gaseous SnMe3(NiPr2), name: (diisopropylamido)trimethyltin by G0W0@ωB97X-D3(BJ)//ωB97X-D3(BJ) (remark: not checked against measurements) -> binding energy of the occupied level numbered 20 from the HOMO, degenerate sets counted once 24.7 eV, binding energy of the occupied level numbered 21 from the HOMO, degenerate sets counted once 27.0 eV
gaseous In(C5Me5)Me2, name: dimethyl(pentamethylcyclopentadienyl)indium by G0W0@ωB97X-D3(BJ)//ωB97X-D3(BJ) (remark: not checked against measurements) -> binding energy of the occupied level numbered 20 from the HOMO, degenerate sets counted once 23.5 eV, binding energy of the occupied level numbered 21 from the HOMO, degenerate sets counted once 24.0 eV, binding energy of the occupied level numbered 22 from the HOMO, degenerate sets counted once 26.3 eV